crystal	space group	case	theory	remark	result
gas-phase reaction SnMe3(vinyl) → SnMe3 + vinyl	-	-	a collision-limit estimate on PBE0-D3(BJ)	not checked against measurements	log10 of the upper-bound first-order rate constant (s⁻¹) in the high-pressure limit at 200 °C -15.6; log10 of the upper-bound first-order rate constant (s⁻¹) in the high-pressure limit at 300 °C -9.6; log10 of the upper-bound first-order rate constant (s⁻¹) in the high-pressure limit at 400 °C -5.4
V_O defect in the Ti₃AlC(001)–m-HfO₂(001)–Ti₃AlC(001) sandwich	-	distance to the outermost electrode plane 7.4 Å, interface 1, in HfO₂ (monoclinic), coordination 3 Hf, sheet density 7.5×10¹³ cm⁻²	LAK	one site in one model	charge state of the defect when the electrode sets the Fermi level 0.00 e; ΔN_Bader of the electrode due to the defect (positive for electrons gained) 0.01
diamond cubic Si	-	substitutional scandium dopant, net magnetization 1 μB (q = 0), 0 μB (q = -1)	HISS + one-dimensional multiphonon theory with HSE06 coupling	from an extrapolated curve; near or past the s-wave limit, so it only shows fast capture; such values missed their lab check badly, and real capture can be far faster	direct MPE hole capture cross section at room temperature (initial charge -1) 2.2e-14 cm²
isolated system of two neutral barium atoms	-	lowest-energy state found, ratio of the interatomic potential to the unscreened nuclear repulsion	scalar-relativistic r²SCAN	not checked against measurements	screening function at an interatomic distance of 0.35 Å 0.0846; screening function at an interatomic distance of 0.4 Å 0.0667; screening function at an interatomic distance of 0.45 Å 0.0536; screening function at an interatomic distance of 0.5 Å 0.0425; screening function at an interatomic distance of 0.6 Å 0.0279; screening function at an interatomic distance of 0.7 Å 0.0198
4H-SiC	-	oxygen interstitial defect, 4H polytype, charge -1, spin 1/2, about Cs symmetry, nucleus: C with 4 Si at 1.88 to 1.90 Å, 3.6 Å from the atom with the most spin	r²SCAN on HSE06 geometries	this charge is never the stable one; probably depends on the cell's size	net spin within the atom's Voronoi cell 0.007 electrons
In₂O₃ with an amorphous structure	-	O atom (bonded to 3 In; 3.43 Å from the defect) at an O vacancy holding two H (charge +2; as one H on metal and a hydroxyl; the missing O was bonded to 4 In; nearest metals In at 1.9 Å, In at 2.2 Å, In at 2.3 Å, In at 2.5 Å and In at 3.7 Å)	r²SCAN	not checked against measurements; a learned potential made the glass; without the cell's charged background, about 0.2 eV higher per unit of positive charge; with the core hole its sign may differ	O 1s binding energy shift in the initial-state approximation, relative to the O mean in the pristine film -0.01 eV; O 1s binding energy shift without final-state effects, relative to the same atom in the absence of the defect 0.08 eV
TiSi	Pnma	N trapped at a vacancy of Si, N next to 5 Ti, including the vacancy's formation, N taken from NH3 with release of H2, removed Si referred to the pure element	PBEsol on rescaled r²SCAN geometries	not checked against measurements	solution energy E_sol excluding zero-point energy 1.94 eV; dissolution energy with r2SCAN zero-point correction 1.51 eV
O_i in amorphous InGaZnO₄ generated with a cooling rate of 270 K/ps	-	at a site where it rests at charge 0 as a peroxide ion, with O bonded to Ga at 1.98 Å, Ga at 2.12 Å, and O bonded to In at 2.09 Å, In at 2.22 Å	HISS	a learned potential made the glass; not checked against measurements, and a related check on crystals missed; one site in one model	charge-state transition level (0/-2) under the CBM 1.66 eV; charge-state transition level (0/-2) referenced to the VBM 1.53 eV
Ge-Ge bond-breaking attack of OH⁻(aq) on the GeH₂F-GeH₃ cluster model of germanium	-	3 additional explicit water molecules, 1 M etchant, associative mechanism	r²SCAN-D4/SMD//B3LYP-D4	this method missed its lab check; no saddle was found, so a constrained structure stands in for it	ΔG‡ of TS2 (Ge–Ge scission, 25 °C) measured from the separated reactants 66.2 kJ/mol
zinc-blende ZnSe	F4̄3m	fluorine dopant on a selenium site, chemical potentials referenced to the elemental phases	HSE06	not checked against measurements	formation energy for EF in the middle of the band gap -1.15 eV; energetically most favorable charge state, Fermi level halfway between VBM and CBM 1 e; formation energy (charge +1, Fermi level at VBM) -2.36 eV; formation energy (charge -1, Fermi level at VBM) 1.81 eV
gas-phase dissociative ionization e⁻ + GeH2(vinyl) → GeH2⁺ (as loosely held pieces) + C2H3 + 2 e⁻	-	-	r²SCAN-D4//ωB97X-D3(BJ)	not checked against measurements	thermodynamic threshold energy at 0 K 11.51 eV
reaction 4 Ir(acac)3(g) + 5 SiHCl3(g) + 23 H2(g) → Ir4Si5(s) + 12 CH3CHCH2(g) + 12 CH2CO(g) + 15 HCl(g) + 12 H2O(g)	-	acac: acetylacetonate	r²SCAN+rVV10//rev-vdW-DF2	this method missed its lab check, putting depositions too far uphill	ZPE-uncorrected reaction energy (electronic energies only) 17.65 eV; ΔG_rxn (200 °C, each gas at 1 bar) 0.05 eV; ΔG_rxn (300 °C, each gas at 1 bar) -3.78 eV; ΔG_rxn (400 °C, each gas at 1 bar) -7.51 eV
clean Mo(110) surface versus an a-Al₂O₃ surface with 7.2 OH groups per nm²	-	initial uptake of trimethylgallium after the inhibitor (dimethylamino)trimethylsilane (100 Pa; a full layer wherever it stays), under 10 Pa of precursor	transition-state theory on optB88-vdW//r²SCAN+rVV10 (no better than guessing on published processes)	r2SCAN+rVV10 missed its lab check on sticking probabilities; first steps on ideal surfaces, not a film's selectivity; one patch of a glass that a learned potential made; the slab has a lower form; this approach missed its lab check on selectivity; uptake on Mo(110) is rough	log10 of the uptake selectivity for Mo(110) over Al₂O₃ (ratio of rates) at 150 °C 8.3
α-cristobalite SiO2(101) with 4.9 single silanols per nm²	-	reaction O-MoCl4* + N2H4 → O-MoCl3(NHNH2)* + HCl (co-reactant's ligand exchange; following O-H* + MoCl5 → O-MoCl4* + HCl; the grafted Mo is bonded to one O of the surface), 1.63 nm² cell	rev-vdW-DF2//r²SCAN+rVV10	r2SCAN+rVV10 missed its lab check on barriers; a lower path may exist	activation energy with respect to the adsorbed reactant 1.32 eV; ETS relative to separated reactants -0.34 eV; reverse activation barrier measured from the adsorbed final state 0.47 eV
Mn at the bcc Mo Σ5 (210)[001] symmetric tilt GB	-	substitutional at a Mo site 0.3 Å from the GB plane, one solute per 0.89 nm²	r²SCAN	this method missed its lab check	dopant or impurity segregation energy, bulk Mo substitutional site as zero (negative if trapped) -0.41 eV
SrTiO₃ perovskite	-	(110) film at +1% biaxial strain, space group Cc, pseudocubic axes a ≤ b	r²SCAN+rVV10	not checked against measurements; its symmetry isn't settled; omits the quantum motion that keeps real SrTiO3 non-polar	average polar displacement of Ti along a 0.027 Å; site-averaged Ti polar displacement δb 0.027 Å; average polar displacement of Ti along c 0.091 Å
gas-phase reaction TeMe2 → TeMe + Me	-	-	CCSD(T)//PBE0-D3(BJ)	spin-orbit coupling is treated only roughly	DH_298 (bond dissociation enthalpy) 219.6 kJ/mol
polar dissociation of an isolated GeH₂Cl molecule to GeHCl⁺ and H⁻ by electron impact	-	-	PBE0-D3(BJ)//ωB97X-D3(BJ)	not checked against measurements	thermodynamic threshold energy at 0 K 10.61 eV
gaseous MgCl(NEt2)	-	name: chloro(diethylamido)magnesium	binary-encounter-Bethe (BEB) theory on Hartree-Fock orbitals with an ωB97M-V threshold	not checked against measurements	peak electron-impact total ionization cross section (TICS) 18.7 Å²; position of the maximum in the electron ionisation cross-section 71 eV
Al5Mo	R-3c	Cl on Al's site, the 12c Al site	RPBE	not checked against measurements	relative formation energy of Cl (most stable site = 0) under extreme Al-rich conditions, at which a native defect forms at no energy cost 1.18 eV; relative formation energy of Cl (most stable site = 0) under extreme Mo-rich conditions, at which a native defect forms at no energy cost 0.18 eV; formation energy relative to the most stable Cl site, at the midpoint of the chemical potential range 0.18 eV
B1 MgO	-	sodium–boron defect pair (Na_Mg–B_Mg), charge 0, Cs symmetry, local vibrational mode: the 3rd highest of 4, mostly of atoms other than the defect's B and Na	r²SCAN	-	normalized kinetic energy distribution (KED) weight in the mode for a neighboring O atom 1.43 Å away from the defect's B 0.34; mode kinetic energy fraction on O at 1.40 Å from the defect B atom (higher value of 2 such neighbors) 0.30; mode kinetic energy fraction on O at 1.40 Å from the defect B atom (lower value of 2 such neighbors) 0.30; fractional contribution of the defect's boron atom to the kinetic energy of the mode 0.04
Ge–O bond breaking by NH₃(aq) in the oxide of SiGe modeled as a Ge(OH)₃-OSiH₃ cluster	-	3 additional explicit water molecules, 1 M etchant, associative mechanism	ωB97M-V/SMD//B3LYP-D4	this method missed its lab check	reactant-complex free energy at 25 °C, referenced to the free reactants 28.9 kJ/mol; G_rel of the 1st TS (forming Ge–N bond, 25 °C, zero at separated reactants) 36.5 kJ/mol; Gibbs energy change from the separated reactants to the first intermediate (adduct) at 25 °C 10.4 kJ/mol; free energy of the second transition state (formation of the Ge–O bond) relative to the isolated reactants at 25 °C 30.7 kJ/mol; second-intermediate free energy referenced to the free reactants (adduct, 25 °C) 28.9 kJ/mol; Gibbs energy ΔG of transition state 3 (involving 2 hydrogen transfers) at 25 °C referenced to the reactants at infinite separation 66.0 kJ/mol
interstitial molecular O₂ in amorphous gallium zinc oxide (Ga:Zn = 2:1)	-	void-adjacent site where it sits as triplet O₂ in charge state 0, neither O bonded to a metal	HISS	a learned potential made the glass; not checked against measurements, and a related check on crystals missed; one site in one model	charge-state transition level (0/-2) under the CBM 1.07 eV; charge-state transition level (0/-1) under the CBM 1.04 eV; charge-state transition level (-1/-2) under the CBM 1.10 eV
solid Hf(C11H19O2)4 (C11H19O2 has SMILES CC(C)C(=O)C=C([O-])CC(C)(C)C)	-	molecular solid, C2/c, 2 f.u. per primitive cell	r²SCAN+rVV10//rev-vdW-DF2	the same calculation in rev-vdW-DF2 missed its lab check on differences between like compounds; melting and decomposition are ignored; a very soft mode may overstate the entropy and pressure	decadic logarithm of the saturation pressure p_sat in Pa at 25 °C -13.6; decadic logarithm of the saturation pressure p_sat in Pa at 200 °C -0.4; decadic logarithm of the saturation pressure p_sat in Pa at 250 °C 1.7; decadic logarithm of the saturation pressure p_sat in Pa at 300 °C 3.4; T_sub(P_vap = 1 Torr) 534 K